Simulation summary

rev-vdW-DF2 run on unmodified cobalt (0001), ordered monolayer of the phosphonic acid C11H25O4P (R-PO(OH)2 → RPO3H* + ½ H2, R = 11-hydroxyundecyl), packing density 3.17 molecules/nm², 1 per supercell (remark: not checked against measurements; uncertain by about 0.2 μB) finished: FM slab spin moment difference, coated minus uncoated = 0.1 μB per molecule